Computed values

## clean (0001) surface of rhenium, surface Re atom (bonded to 9 Re, and to N of the adsorbate; 0.1 Å above the adsorbate-free surface's top heavy atom; one of 2 alike) beside the adsorbed product of the step SiMe3(NMe2) → SiMe3* + NMe2*, θ = 0.95 nm⁻²
RPBE ΔSCF on r2SCAN+rVV10 geometries results
remark: its lab check passed, but had no case like this; the product may have lower forms
core-level Re 4f7/2 binding energy (from the Fermi level, calibrated to one measured line): 40.40 eV
core-level Re 4f7/2 binding-energy shift (relative to the substrate's own line): -0.03 eV